Task: estimate the PW91 result for Ni₄YB (No. 191).
Answer: near-Fermi-level density of states (DOS, window half-width ≈ 0.4 eV) 0.555 states/eV per atom

Q: What does DFT-PBEsol give for a Si_{Ga} center (site 2 of 3) in ordered PtAl₀.₂₅Ga₁.₇₅ (No. 215) (1 out of 28) (remark: doubtful)?
A: The near-Fermi-level density of states (DOS, window half-width ≈ 0.4 eV) is 0.337 states/eV per atom.

Q: What does PET-OMat-S (machine-learned potential) give for a (100)-oriented surface of SnNiRuSi (No. 31) (slab thickness = 5.5 Å)?
A: The surface formation energy is 1.61 J m-2.

Task: estimate the SevenNet-l3i5+D3(BJ) (machine-learned potential) result for ordered Sn₀.₇₅Si₀.₂₅O₂ (No. 12).
Answer: volume 11.1 A^3/atom

Q: What does DFT-r2SCAN give for a Bi_{Si} center in AlSrSi (No. 187) (1 out of 8)?
A: The near-Fermi-level density of states (DOS, window half-width ≈ 0.4 eV) is 0.393 states/eV per atom.

Task: estimate the DFT-PBE result for xenotime-type scandium phosphate.
Answer: formation energy per atom -2.88 eV atom⁻¹

Q: What does DFT (LDA) give for a Sb_{Si} center (next to 1 Co and 3 Ni) in Ni₃CoSi₈ (No. 47) (1 out of 16)?
A: The near-Fermi-level density of states (DOS, window half-width ≈ 0.4 eV) is 0.267 states/eV per atom.

Q: What does PW91 give for a neutral V_{Si} center (site 14 of 15) in ordered Ge₀.₀₆₂₅Si₀.₉₃₇₅ (No. 8) (periodic cell with 48 atoms)?
A: The calculated energy gap between occupied and unoccupied states is 0.000 eV.

Task: estimate the DFT-PBE result for a Ti_{Ta} center in alpha-tantalum (1 out of 32).
Answer: lattice parameter along the a axis 3.318 Å, avg. dopant–NN distance (8 neighbors) 2.875 Å and ΔV_atom/V_atom -0.234 %

Task: estimate the DFT-PBEsol result for a N_{O} center in alpha-lithium iodate (dopant: N, 5.56%).
Answer: lattice parameter along the a axis 5.401 Å, c 5.023 Å, avg. dopant–NN distance (3 neighbors) 2.094 Å and ΔV_atom/V_atom -0.250 %

Q: What does DFT-PBE give for a (100)-oriented surface of PdPtMgCa₂ (No. 44) (slab thickness = 6.5 Å)?
A: The average distance from each atom to its closest neighbor is 2.757 Å, the geometric slab thickness excluding atomic radii is 4.345 Å and the minimum nearest-neighbour distance is 2.575 Å.

Q: What does DFT-PBEsol give for a (110)-oriented surface of MoWTa (No. 107) (slab thickness = 6.7 Å)?
A: The average distance from each atom to its closest neighbor is 2.680 Å, the geometric slab thickness excluding atomic radii is 4.522 Å and the minimum nearest-neighbour distance is 2.629 Å.